{"formula": "cubic Co₁₅Mn", "sg": "Pm3̄m", "xc": "r2SCAN", "average volume per atom [Å³ per atom]": 11}
{"formula": "monoclinic MnPd₄Pt", "sg": "C2/m", "case": "(001)-plane biaxial strain: +2%", "xc": "PBEsol", "average volume per atom [Å³ per atom]": 15}
{"formula": "VMo4S4Se6", "sg": "P3m1", "xc": "r2SCAN+rVV10", "remark": "doubtful", "average volume per atom [Å³ per atom]": 20}
{"formula": "rhombohedral LaMg₂O₆Ta", "sg": "R3̄", "case": "+1% strain applied along the [112̄0] axis", "xc": "PET-MAD-S 1.6 (machine-learned potential)", "average volume per atom [Å³ per atom]": 13}